[SevenNet-0 (machine-learned potential)] TiCrCo2Sb2 [R3m]: formation energy = -0.3 eV/atom
[DFT-r2SCAN] InGa2AlP4 [Cm] (remark: doubtful: it includes the strain energy of another functional's geometry): formation energy = -0.5 eV/atom
[DFT-PBE] HfZrNiP [P21/m]: formation energy = -1.0 eV/atom
[rSCAN] Ga4P [P-43m] (remark: doubtful: it includes the strain energy of another functional's geometry): formation energy = 0.2 eV/atom
[DFT-PBE] GeSi5N8 [R-3m] (remark: doubtful): formation energy = -0.7 eV/atom
[DFT-PBEsol] SnZrO3 [P4mm]: formation energy = -2.5 eV/atom
[DFT-r2SCAN] KBaZrNbO6 [F-43m]: formation energy = -3.3 eV/atom
[DFT-PBE] TaWSi4 [Cmmm]: formation energy = -0.4 eV/atom
[PBE+D3(BJ)] SbTaBr8 [P2/m]: formation energy = -0.9 eV/atom
[DFT-r2SCAN] Ag2CuSn3 [P63/mmc]: formation energy = 0.1 eV/atom
[DFT-PBE] In2GaAlS6 [R3] (remark: doubtful: it includes the strain energy of another functional's geometry): formation energy = -0.6 eV/atom
[AM05] WB4 [Immm] (remark: doubtful: it includes the strain energy of another functional's geometry): formation energy = -0.2 eV/atom